Calculated properties

Task: estimate the r²SCAN+rVV10 result for Pb$_2$SnI$_6$ in C2/m.
Answer: volume 42.0 Å³/atom

Task: estimate the HSE12s result for LaYSeTe in R3m.
Answer: volume 28.6 Å³/atom